First-principles data

When initially bare Si(111), with adatoms and rest atoms (2×2), after adsorbing 7.8 F per nm² (1.53 nm² cell) is calculated with r2SCAN+rVV10 (remark: a rebuilt layer, which a real surface needn't reach), the number of back bonds broken in the simulation cell is 8.
When the transition state for diffusion of F into the Ru/Si-terminated CsCl-type RuSi(110) surface (1.4 F atoms/nm², between its most stable site on the surface and that up to 2.15 Å deep) is calculated with rev-vdW-DF2 (remark: the saddle leads to a state with a displaced host atom), the maximum host-atom displacement is 1.32 angstrom and the lattice distortion energy of the host is 3.75 eV.
When the H-Ta pair (H_i–Ta_Zr) in baddeleyite (ZrO2) (charge 0) is calculated with r²SCAN (remark: such values missed their lab check), the initial-state ΔEB(O 1s) w.r.t. perfect crystal (avg. of 2 atoms at r = 3.0 Å from defect center, lower-valued of 2 site types at this r) is -0.04 eV, the initial-state O 1s core-level shift (CLS, binding-energy scale) from pristine bulk for one atom in the shell 3.0 Å from the defect center, higher in value of the shell's 2 site classes is 0.01 eV, the ΔEB(O 1s) w.r.t. perfect bulk (initial-state approx., 1 atom, 3.5 Å from defect center) is -0.01 eV, the ΔEB(O 1s) w.r.t. perfect bulk (initial-state approx., 1 atom, 3.7 Å from defect center) is 0.02 eV and the ΔEB(O 1s) w.r.t. perfect bulk (initial-state approx., 1 atom, 4.4 Å from defect center) is 0.10 eV.
We ran r2SCAN+rVV10 on Mo(110)-supported Mg3 cluster (lowest form found, unreacted with the surface) (remark: this method missed its lab check) and found that its island binding energy per atom with respect to well-separated adatoms (> 0 if bound) is 0.07 eV, its dissociation energy for loss of one atom as an isolated adatom is 0.14 eV, its formation energy per metal atom (reference: bulk metal) is -0.57 eV and its cohesive energy per atom of the adsorbed cluster, including its bonding to the surface, vs. free atoms (positive = bound) is 2.39 eV.
We ran RPBE//rev-vdW-DF2 on H2(ads) → 2 H(ads) on the Ru(0001) surface with a preadsorbed Me-amd coverage of 3.1 nm⁻² (1.59 nm² cell, Me-amd: N,N'-dimethylacetamidinate) (remark: no saddle was found on the path; the clean surface's cell may differ in width; the top lies below the separated reactants or products) and found that its E_max(covered) − E_max(clean) along the proposed path, each referenced to the gas is 0.28 eV.
We ran HSE06-D3(BJ)//r2SCAN+rVV10 on the ligand transfer F* + TiCl4 → Cl* + TiFCl3, which hands Cl to a top Sc atom (originally bonded to 6 F) on ScF3(100) at its sixfold site (1.62 nm² cell) (remark: r2SCAN+rVV10 missed its lab check on barriers; a higher saddle may lie on the way; a lower path may exist) and found that its intrinsic activation energy (relative to the adsorbed reactant) is 0.74 eV, its TS energy relative to separated reactants is -0.87 eV and its Ea,rev (from the adsorbed products) is 0.03 eV.
When an O atom (bonded to 1 In and 2 Ga; 3.79 Å from the defect) at interstitial H (charge +1; as a hydroxyl; nearest metals Ga at 2.3 Å, Ga at 2.5 Å, Ga at 2.6 Å, In at 2.8 Å and In at 2.9 Å) in amorphous In-Ga oxide (In:Ga = 1:2) is calculated with r²SCAN (remark: not checked against measurements; a learned potential made the glass; without the cell's charged background, about 0.2 eV higher per unit of positive charge; with the core hole its sign may differ), the initial-state contribution to the O 1s binding energy shift from the average over O atoms in the defect-free film is -0.08 eV and the ΔEB(O 1s, initial state) with respect to the same site in the defect-free cell is 0.14 eV.
We ran PBEsol ΔSCF on HSE06 geometries on an O atom (bonded to 1 Si at 1.60 Å and 1 P at 1.60 Å with an angle of 148°; bonded to the added P; 3.0 Å into the amorphous SiO2 from the interface) at a Si dangling bond (backed by three O) with P in place of the Si (charge 0; 4.3 Å into the amorphous SiO2 from the interface) in a stack of SiO2 on strained Si0.75Ge0.25(110) lattice-matched in plane to Si (remark: atoms' shifts narrowly missed their lab check; one small model of the interface) and found that its O 1s core-level shift relative to the same atom in the defect-free structure is 0.02 eV, its initial-state component of the O 1s CLS vs. the same atom in the defect-free cell is 0.23 eV and its final-state contribution to the O 1s core-level shift relative to the same atom without the defect is -0.21 eV.
We ran rev-vdW-DF2 on the band of the bend of OH bonded to two Hf and Mo (the higher in wavenumber of 2 such; one mode per cell) at the reacting site before the step O-H* + O-MoO2Cl* → (O)2MoO2* + HCl (earlier: MoO2Cl2 binds at O-H and loses Cl as HCl) on hydroxylated monoclinic HfO2(001), with 7.6 bridging OH per nm² (1.1 nm² cell) (remark: not checked against measurements) and found that its infrared intensity per cell for polarization perpendicular to the surface is 27 km/mol.
When the reaction Ti* + 2 BBr3(g) → [2 B in Ti's place, with 2 Br adsorbed]* + TiBr4(g) at a top Ti atom (originally bonded to 5 O) on bare anatase TiO2(101) (1.55 nm² cell) is calculated with RPBE//r2SCAN+rVV10 (remark: not checked against measurements), the ΔE_conv is -2.49 eV.
We ran r²SCAN on Ti_i in amorphous Al3O3N (charge +3, mean over cells) (remark: a learned potential made the glass) and found that its Bader charge of Ti at the start of migration is 1.90 e, its total magnetisation at the starting point of the migration path is 1 μ_B, its nearest-neighbour distance of Ti in the initial state of migration is 1.82 angstrom and its strain energy of the glass in the initial state of migration is 6.33 eV.
When a neutral N atom on Si's site in H-terminated Si(001)-(2×1) under +3.0% in-plane strain (2.51 nm² cell) is calculated with RPBE//r2SCAN+rVV10 (remark: r2SCAN+rVV10 missed its lab check; includes a rearrangement of the surface), the segregation energy from the ninth to the top atomic layer, negative if favourable is -0.96 eV, the E(layer 3, under a dimer row) − E(layer 9) is -0.53 eV, the ΔE_seg (L9 → L4, trough site between dimer rows), <0 favourable is 0.19 eV and the segregation energy from the ninth to the fourth atomic layer (under a dimer row), negative if favourable is -0.26 eV.
When V impurity in Ni3Si [Pm-3m] (rich limits set by the pure elements or spontaneous vacancies, ignoring other compounds) is calculated with PBEsol on r2SCAN geometries (remark: the same calculation in r2SCAN missed its lab check; this route is in doubt), the activation energy for Ni-vacancy-mediated diffusion at equilibrium under Ni-rich conditions, referenced to the most stable site is 4.34 eV and the equilibrium activation energy for diffusion by the Ni vacancy mechanism, relative to its most stable site (Si-rich limit) is 1.96 eV.
When SiH2Cl2* → SiH2Cl* + Cl* on the Si-terminated Mo3Si(110) surface with 3.0 CO/nm² preadsorbed (1.35 nm² cell) is calculated with rev-vdW-DF2 (remark: not checked against measurements; an adsorbed state may be short-lived; it may split as it lands), the reaction energy for separately adsorbed reactants and products is -0.04 eV.
We ran transition-state theory on RPBE//r2SCAN+rVV10 on the reaction O-AlEt2* + O3 → O-AlEt(CH2CH2-OOOH)* (oxidant's insertion; following O-H* + AlEt3 → O-AlEt2* + C2H6; the grafted Al is bonded to one O and one OH of the surface) on α-cristobalite SiO2(101) with single silanols (one OH per surface Si) at 4.9 per nm² (1.63 nm² cell) (remark: not checked against measurements; a higher saddle may lie on the way; a lower path may exist; a spin crossing wasn't calculated; one determinant describes ozone poorly) and found that its log10 of the reaction rate per free site in s⁻¹ from the gas at 1 Torr and 400 °C is 4.0.
We ran r²SCAN on chlorine incorporated in place of oxygen in an amorphous In-Zn-O network (In-to-Zn ratio of 5 to 1) (charge +1, as a chloride ion, with Cl bonded to In at 2.72 Å, Zn at 2.76 Å, In at 2.90 Å) (remark: a learned potential made the glass; it settled at another place or with other bonds) and found that its highest defect-mode frequency in the harmonic, fixed-host approximation is 200 cm^-1 and its Bader charge on that Cl atom is -0.71 e.